Calculations on Sn substituting for In (Sn_{In}) (site 3 of 3) in In3Ga2AlSb6 (#156) (1 of 9 replaced) with DFT-PBEsol (remark: doubtful) yield a substitution energy of 0.50 eV.

With r2SCAN+rVV10, we obtain for ScVB2(010) surface (#11) (t_film = 9.2 Å) an electron work function of 3.66 eV.

With rev-vdW-DF2, we obtain for the (110) surface of TiCuAl2 (P4/mmm) (6.0 Å film) a mean density of states in a window of roughly ±0.2 eV centred on E_F of 0.779 states/eV per atom.

With DFT-r2SCAN, we obtain for LiMgAg2 (#123) a volume per atom of 17.1 Å^3/atom.

In experiments on KF (Fm-3m), the formation enthalpy is -563 kJ/mol (298 K). With DFT-PBEsol, we obtain for B1 KF an E_f of -2.90 eV atom⁻¹.

With DFT-PBE, we obtain for Hg(001) surface (#229) (t_film = 7.6 Å) an electron affinity (EA) of 3.95 eV.

Calculations on B substituting for C in rhombohedral graphite (C) (R-3m) (1 in 32) with DFT (LDA) (remark: doubtful: it includes the strain energy of another functional's geometry) yield a substitution energy of 1.21 eV.

Calculations on RuAsN(100) surface (#31) (t_film = 7.1 Å) with DFT-r2SCAN (remark: doubtful: it includes the strain energy of another functional's geometry) yield a surface energy per unit area of 1.58 J/m^2.

With DFT-r2SCAN, we obtain for PtCuS2 (#123) a calculated band gap of 0.00 eV.

With DFT-PBEsol, we obtain for ordered Sc0.5Al0.5N(010) surface (#12) (t_film = 6.0 Å) an average nearest-neighbour interatomic distance of 1.940 angstrom, an extent of the slab's atomic coordinates along the surface normal of 4.824 angstrom and a minimum nearest-neighbour distance of 1.861 angstrom.

With DFT-PBE, we obtain for ordered Ba0.1Sr0.1Ca0.8 (#83) (remark: doubtful: it includes the strain energy of another functional's geometry) an E_f of 0.02 eV atom⁻¹.

Calculations on YSc2InN4 (I4/mmm) with PET-MAD-S 1.6 (machine-learned potential) (remark: without LO-TO splitting) yield a highest Γ-point phonon frequency of 530 1/cm.